Computed values

[LDA] BiBr₄O₄Sb₃, sheet (remark: doubtful): electron affinity χ = 5.15 eV
[HSE03] HfO2 (P42/nmc), (100) surface, 8.9 Å film: electron affinity χ = 1.44 eV [experiment: HfO2 (phase not stated): electron affinity 2.5 eV]
[r2SCAN+D3(BJ)] γ-GaSe (R3m), sheet, 2 layers: electron affinity χ = 3.64 eV [experiment: GaSe (phase not stated): electron affinity 3.35 eV]
[GGA-PBEsol] STe₂Zn₃ (I4̄m2), (100) face, 4.2 Å film: electron affinity χ = 3.54 eV
[GGA-PBE] wurtzite OZn (P6₃mc), (101̄0) face, 11.2 Å film: electron affinity χ = 4.86 eV [experiment: electron affinity 4.6 eV (single crystal, (10-10) face, sputtered and annealed, extrapolated to time zero after annealing, ARUPS)]
[HSE] Al₂NP (P3m1), (112̄0) face, 7.0 Å film: electron affinity χ = 3.41 eV
[GGA-PBEsol] zinc-blende InSb (F4̄3m), (110) face, 9.2 Å film: electron affinity χ = 3.88 eV [experiment: electron affinity 4.59 eV (single crystal, (110) face, photoelectric threshold minus gap)]
[HSE06@PBE] AlO₄P (I4̄), (100) face, 7.6 Å film: electron affinity χ = 4.19 eV
[PBE+D3] cubic CdS (F4̄3m), (110) face, 18.7 Å film: electron affinity χ = 4.65 eV [experiment: CdS (P63mc): electron affinity 4.5 eV (n-type)]
[HSE] H2MnO2, neutral O vacancy in a sheet, 35-atom cell (remark: not the ground state; doubtful): electron affinity χ = 1.27 eV
[HSE] rock-salt FRb (Fm3̄m), (001) face, 11.5 Å film: electron affinity χ = 0.57 eV
[r²SCAN] NaI (Fm-3m), (110) surface, 9.1 Å film: electron affinity χ = 1.97 eV [experiment: NaI (Fm-3m): electron affinity 1.5 eV]
[GGA-PBE] GeMgO₃, (100) film, about 11 Å thick (on the ordered crystal's own axes): electron affinity χ = 4.56 eV
[LDA] ZrTiN2Cl2 (P2/m), sheet, 2 layers: electron affinity χ = 5.94 eV
[GGA-PBE] ordered Ga₀.₂Al₀.₈As₀.₆Sb₀.₄ (R3m), (112̄0) face, 8.4 Å film: electron affinity χ = 4.11 eV
[GGA-PBE] N₃Sc₂Y (Immm), (010) face, 4.6 Å film: electron affinity χ = 2.54 eV